Calculated properties

Task: estimate the r²SCAN result for the neutral barium self-interstitial (Ba<sub>i</sub>) in Ba<sub>2</sub>Rh<sub>5</sub>Ge<sub>4</sub> (Fmmm, no. 69) (calculated in a cell of 33 atoms).
Answer: largest host-atom relaxation distance 1.848 angstrom

Q: What does r²SCAN give for a neutral vacant oxygen site (VO) in H<sub>2</sub>Cu<sub>3</sub>O<sub>2</sub>F<sub>4</sub> (P2<sub>1</sub>/c, no. 14) (calculated in a cell of 44 atoms) (remark: not the ground state)?
A: The largest host-atom relaxation distance is 1.526 angstrom.

Q: What does r²SCAN give for a neutral interstitial copper atom (Cu<sub>i</sub>) in Pb<sub>2</sub>CdSnSe<sub>4</sub> (R-3m, no. 166) (calculated in a cell of 32 atoms)?
A: The largest host-atom relaxation distance is 0.272 angstrom.

Q: What does r²SCAN give for the neutral platinum self-interstitial (Pt<sub>i</sub>) in SrPt<sub>2</sub>O<sub>6</sub> (P-31m, no. 162) (calculated in a cell of 27 atoms)?
A: The largest host-atom relaxation distance is 0.346 angstrom.

Q: What does r²SCAN give for a neutral interstitial lithium atom (Li<sub>i</sub>) in Al<sub>6</sub>N<sub>2</sub>P<sub>3</sub>As (Cm, no. 8) (calculated in a cell of 36 atoms)?
A: The largest host-atom relaxation distance is 0.201 angstrom.

Q: What does r²SCAN give for a neutral Ge interstitial in Sn4Ge3Si9 (Pm) (32-atom cell)?
A: The largest host-atom relaxation distance is 0.183 angstrom.

Task: estimate the r²SCAN result for a neutral tantalum-on-tungsten antisite (TaW) in Ta<sub>2</sub>WMo<sub>2</sub> (Fmm2, no. 42) (calculated in a cell of 35 atoms).
Answer: largest host-atom relaxation distance 0.029 angstrom

Task: estimate the GGA-PBEsol result for the neutral cesium self-interstitial (Cs<sub>i</sub>) in Cs<sub>2</sub>Hg<sub>3</sub>Se<sub>4</sub> (C2/m, no. 12) (calculated in a cell of 36 atoms).
Answer: largest host-atom relaxation distance 3.127 angstrom

Task: estimate the r²SCAN result for the neutral strontium self-interstitial (Sr<sub>i</sub>) in SrCu (Pnma, no. 62) (calculated in a cell of 32 atoms).
Answer: largest host-atom relaxation distance 3.678 angstrom

Q: What does r²SCAN give for a neutral Sn interstitial in AgAuSn (F-43m) (24-atom cell)?
A: The largest host-atom relaxation distance is 0.165 angstrom.

Task: estimate the r²SCAN result for the neutral phosphorus self-interstitial (P<sub>i</sub>) in LaMnRuP<sub>2</sub> (I-4m2, no. 119) (calculated in a cell of 25 atoms).
Answer: largest host-atom relaxation distance 0.546 angstrom

Task: estimate the r²SCAN result for the neutral manganese self-interstitial (Mn<sub>i</sub>) in TlMnAsI<sub>6</sub> (P312, no. 149) (calculated in a cell of 27 atoms).
Answer: largest host-atom relaxation distance 1.704 angstrom

Task: estimate the r²SCAN result for the neutral indium self-interstitial (In<sub>i</sub>) in ordered In<sub>0.5</sub>Ga<sub>0.25</sub>Al<sub>0.25</sub>As (I-42m, no. 121) (calculated in a cell of 40 atoms).
Answer: largest host-atom relaxation distance 2.434 angstrom

Task: estimate the r²SCAN result for a neutral O interstitial in Hf2Fe7 (C2/m) (36-atom cell).
Answer: largest host-atom relaxation distance 0.134 angstrom

Task: estimate the r²SCAN result for a neutral tin-on-palladium antisite (SnPd) in Sr<sub>5</sub>Pd<sub>2</sub>Sn (Fmmm, no. 69) (calculated in a cell of 32 atoms).
Answer: largest host-atom relaxation distance 0.091 angstrom

Task: estimate the r2SCAN+rVV10 result for a neutral interstitial lithium atom (Li<sub>i</sub>) in ordered WS<sub>0.5</sub>Se<sub>1.5</sub> (Imm2, no. 44) (calculated in a cell of 24 atoms) (remark: doubtful: the cells may differ in a second way, such as a distortion that only some of them made, so their differences needn't come from the stated change).
Answer: largest host-atom relaxation distance 1.068 angstrom

Q: What does r²SCAN give for a neutral interstitial copper atom (Cu<sub>i</sub>) in ordered Mg<sub>0.25</sub>Cd<sub>0.125</sub>Zn<sub>0.625</sub>O (R3m, no. 160) (calculated in a cell of 48 atoms)?
A: The largest host-atom relaxation distance is 0.438 angstrom.

Q: What does r²SCAN give for a neutral interstitial oxygen atom (O<sub>i</sub>) in NiAg<sub>8</sub> (I4/mmm, no. 139) (calculated in a cell of 27 atoms)?
A: The largest host-atom relaxation distance is 0.315 angstrom.

Q: What does HSE06 give for the neutral hafnium self-interstitial (Hf<sub>i</sub>) in Cs<sub>2</sub>Li<sub>2</sub>HfSe<sub>4</sub> (C222, no. 21) (calculated in a cell of 36 atoms)?
A: The largest host-atom relaxation distance is 3.099 angstrom.

Q: What does r²SCAN give for the neutral calcium self-interstitial (Ca<sub>i</sub>) in Ca<sub>4</sub>Mg<sub>3</sub> (R-3, no. 148) (calculated in a cell of 28 atoms)?
A: The largest host-atom relaxation distance is 3.462 angstrom.

Task: estimate the GGA-PBEsol result for a neutral interstitial oxygen atom (O<sub>i</sub>) in MgAgF<sub>4</sub> (P2<sub>1</sub>/c, no. 14) (calculated in a cell of 24 atoms).
Answer: largest host-atom relaxation distance 1.167 angstrom

Q: What does r2SCAN+D3(BJ) give for the neutral bromine self-interstitial (Br<sub>i</sub>) in WCl<sub>3</sub>Br (Immm, no. 71) (calculated in a cell of 30 atoms)?
A: The largest host-atom relaxation distance is 2.564 angstrom.

Q: What does r²SCAN give for a neutral N vacancy (site 3 of 4) in Hf5VC2N4 (P3m1) (48-atom cell) (remark: doubtful: the cells may differ in a second way, such as a distortion that only some of them made, so their differences needn't come from the stated change)?
A: The largest host-atom relaxation distance is 0.150 angstrom.

Q: What does r²SCAN give for a neutral vacant gallium site (VGa) (9-fold site) in La<sub>2</sub>AgGa<sub>2</sub> (C2/m, no. 12) (calculated in a cell of 30 atoms)?
A: The largest host-atom relaxation distance is 0.104 angstrom.